Computed values

1. ordered Zr0.5Ti0.5Te2 in P2/m, ultrathin sheet, N = 3 layers: PBE+D3(BJ) average nearest-neighbour interatomic distance 2.795 Å, distance between the outermost atomic planes 16.66 Å, mean interlayer distance 6.504 Å
2. ordered Hf0.5Ti0.5Si in Pmn21, point defect Zr_Ti, Zr doping level: 25%: WC DOS near EF (about ±0.4 eV) 0.336 states/eV per atom
3. TiTaSi4(110) slab in F222, thickness t = 4.2 Å: DFT-PBEsol calculated VBM–CBM gap 0.0 eV
4. tantalum nitride (TaN) in P63/mmc, (10-10) slab, thickness t = 10.0 Å: r²SCAN+rVV10 (remark: doubtful: it includes the strain energy of another functional's geometry) surface energy 2.6 J m-2